## tetragonal YNbO4 (P-4m2, tetragonal)
DFT-PBE results
remark: doubtful
average electron effective mass: 0.65 mₑ

## beta-Si3N4 (P6_3/m, hexagonal)
GLLB-SC results
average electron effective mass: 0.42 mₑ
lab value: Si3N4 (amorphous): electron mass = 0.5 m_e (film, approximate value)